First-principles data

revTPSS gives MoW (P4/nmm) a near-Fermi-level density of states (DOS, window half-width ≈ 0.2 eV) of 0.530 states/eV per atom and an average band velocity magnitude at EF of 5.099 10⁵ m/s.
PET-OMAD-S (machine-learned potential) predicts that NbGeO₄ (Cmmm) (+2% (001) biaxial strain) has a cell volume per atom of 10.8 Å3/atom.
r2SCAN gives lithium orthothiostannate (I4̄2m) a bulk modulus K of 23 GPa.
PBEsol predicts that Ti₂Nb₅ (R3̄m) has a near-Fermi-level density of states (DOS, window half-width ≈ 0.2 eV) of 1.706 states/eV per atom.
r²SCAN+rVV10 gives Mo₃VSe₃Te₅ (P3m1) (external pressure of 6 GPa) a lattice parameter along the a axis of 3.389 Å, a cell parameter along the c axis of 25.83 Å, a crystal density of 7.843 g/cm³, an avg. NN distance rNN of 2.593 Å, a min. Se–1NN distance of 2.456 Å and a longest Se–neighbour distance in the first coordination sphere of 2.528 Å.
rev-vdW-DF2 predicts that Ta₂BSe₂ (R3̄m) has an E_form of -0.81 eV/atom.
HSE06 gives Sc3Ag3VSe8 (R-3m) (remark: doubtful) a cell volume per atom of 22.8 Å3/atom.
HSE06 gives La4MoSbSe2 (P2/m) a near-Fermi-level density of states (DOS, window half-width ≈ 0.2 eV) of 0.169 states/eV per atom, a spin polarization near the Fermi level of -26.34 % and a largest atomic spin magnetic moment of 0.892 Bohr magnetons.
HSE06+D3(BJ) predicts that C₆H₁₄O₅ (C2) (remark: without LO-TO splitting) has a highest-frequency Γ mode without LO–TO splitting of 3495 1/cm.
PBEsol gives Pd₃Cu₂AgIn₂ (R3m) an E_form of -0.28 eV/atom.
HSE06 gives hexagonal magnesium diboride a near-Fermi-level density of states (DOS, window half-width ≈ 0.2 eV) of 0.184 states/eV per atom and an average band velocity magnitude at EF of 9.892 10⁵ m/s.
CAM-B3LYP predicts that Fr2TeCl6 (Fm-3m) has an absorption edge at α = 10 μm⁻¹ of 6.334 eV, a 589 nm reflectivity of 7.694 %, a real refractive index (589 nm) of 1.768, an imaginary refractive index (589 nm) of 0.000, a real refractive index (193 nm) of 2.714 and an imaginary refractive index (193 nm) of 0.315.
PBEsol gives NiAg₂Al₃ (P3m1) a cell volume per atom of 15.1 Å3/atom.
PBE+U predicts that Gd₃Cu₃Ga₈ (Immm) has a magnetic moment per atom of 1.55 μ_B/atom.
LDA predicts that AsP₃ (R3m) (-2.25% (0001) biaxial strain) has a calculated band gap Eg of 0.00 eV.
PET-OMat-S (machine-learned potential) predicts that Fe₂Pt₂CoNi₂ (C2/m) has an E_form of -0.12 eV/atom.
PBEsol gives Hf₄CoP (P4/mcc) (at the lattice parameters of Nb₄CoP) a near-Fermi-level density of states (DOS, window half-width ≈ 0.4 eV) of 0.818 states/eV per atom.
rMGGAC gives RbZnCrF₆ (P312) a magnetic moment per atom of 0.33 μ_B/atom.
HISS gives AgCuIn2 (P-6m2) a calculated band gap Eg of 0.00 eV.
PBEsol+SOC predicts that MnB₂SiO₆ (R3̄) has a largest atomic spin magnetic moment of 4.525 Bohr magnetons and a maximum on-site orbital magnetic moment (absolute value) of 0.000 Bohr magnetons.
HSEsol predicts that LiZrIrSi (F-43m) has a cell volume per atom of 14.4 Å3/atom.
In experiments on SnS (Pnma), the formation enthalpy is -100 kJ/mol, or -0.518 eV/atom (298 K). PET-OMat-S (machine-learned potential) predicts that SnS (P4/nmm) (started as P4/nmm) (remark: doubtful: it includes the strain energy of another functional's geometry) has an E_form of -0.33 eV/atom.
PBEsol predicts that Cd₂Hg₂Se₃Te (P3m1) has a cell volume per atom of 29.9 Å3/atom.
revPBE0 predicts that C₂H₆Cl₅TaTe (Cmc2₁) (applied [010]–[001] shear of +5.4%) has a calculated band gap Eg of 3.57 eV.